Calculated properties

Q: What does r2SCAN+rVV10 give for P21/c Hf0.5Zr0.5O2 with 9.38% of the cations replaced by Ca, charge-balanced by O vacancies at 4.69% site concentration (zero external stress, random alloy modelled by one Zr15Hf14Ca3O61 SQS)?
A: The average Born effective charge of Ca is 2.50 e, the average Born effective charge of Hf is 5.08 e, the average Born effective charge of Zr is 5.16 e and the average Born effective charge of O is -2.56 e.

Task: estimate the r2SCAN+rVV10 result for Al0.75Sc0.25N (wurtzite), Ca content 4.17% and Zr content 4.17% of cation sites (zero external stress, random alloy modelled by one Al32Sc12Zr2Ca2N48 SQS).
Answer: mean basal-plane Born effective charge of Ca (⊥ c) 2.12 e, mean Born effective charge of calcium parallel to the c axis 2.12 e, mean basal-plane Born effective charge of N (⊥ c) -2.76 e and mean Born effective charge of nitrogen parallel to the c axis -2.92 e

Task: estimate the r2SCAN+rVV10 result for t-ZrO2:Ca (P42/nmc) with 6.25% Ca on the cation sublattice and 3.12% charge-compensating V_O on the O sublattice (zero external stress, random alloy modelled by one Zr30Ca2O62 SQS) (remark: the cell is held, and may deform if free).
Answer: average Born effective charge of Ca 2.52 e, average Born effective charge of Zr 5.39 e and average Born effective charge of O -2.69 e

Task: estimate the r2SCAN+rVV10 result for monoclinic (P21/c) ZrO2 with Ca on 3.12% of the cation sites, compensating vacancies on 1.56% of the O sites and uncompensated vacancies on 1.56% of the O sites (stress-free, one quasi-random Zr31CaO62 cell).
Answer: average Born effective charge of Ca 2.66 e, average Born effective charge of Zr 5.21 e and average Born effective charge of O -2.65 e